DFT results

crystal & space group & system & method & result \\
\hline
lutetium molybdenum carbide Lu$_2$Mo$_2$C$_3$ & C2/m & -1.5% biaxial strain in the (001) plane & r²SCAN & lattice constant a 11.05 Å; length of lattice vector b 3.285 Å; lattice constant c 5.642 Å; mass per unit volume 9.908 g/cm³; nearest-neighbor distance averaged over all atoms 2.129 Å; shortest Lu–neighbor distance in the first coordination shell 2.351 Å \\
barium lanthanum magnesium sulfide BaLa$_2$MgS$_5$ & I4/mcm & +1% uniaxial strain along [110] & r²SCAN & lattice constant a 8.052 Å; lattice constant c 13.93 Å; mass per unit volume 4.412 g/cm³; nearest-neighbor distance averaged over all atoms 2.656 Å; shortest Ba–neighbor distance in the first coordination shell 3.446 Å; distance from Ba to its farthest first-shell neighbor 3.482 Å \\
cesium yttrium thallium telluride CsY$_2$TlTe$_4$ & P$\bar{6}$m2 & +2.4% biaxial strain in the (0001) plane & HSE & lattice constant a 4.585 Å; lattice constant c 16.82 Å; mass per unit volume 5.559 g/cm³; nearest-neighbor distance averaged over all atoms 3.263 Å; shortest Tl–neighbor distance in the first coordination shell 3.534 Å; distance from Tl to its farthest first-shell neighbor 3.534 Å \\
FeGeAl & I4mm & - & GGA-PBEsol & lattice constant a 3.137 Å; lattice constant c 7.848 Å; mass per unit volume 6.686 g/cm³; nearest-neighbor distance averaged over all atoms 2.506 Å \\